DFT results

r2SCAN+rVV10 with HSE06 band edges predicts that F-43m BP(110) on Fm-3m NaCl(110) has a VBO (film relative to the substrate) of 3.78 eV and a CBO (film relative to the substrate) of -0.959 eV. r2SCAN+rVV10 gives orthorhombic V₃B₄(001) on an orthorhombic YCuS₂(100) substrate a minimum distance across the interface d_min of 2.22 angstrom and an interfacial dipole of -0.485 eV. r2SCAN+rVV10 gives orthorhombic K₂SO₄(100) on a hexagonal MoS₂(0001) substrate an interfacial work of separation of 0.180 J m-2, a minimum distance across the interface d_min of 3.26 angstrom and an interfacial dipole of -0.224 eV. r2SCAN+rVV10 predicts that I-42d ZnSnAs2(110) on Fd-3m Ge(110) has an interfacial work of separation of 2.02 J m-2, a minimum distance across the interface d_min of 2.40 angstrom and an interfacial dipole of -0.130 eV.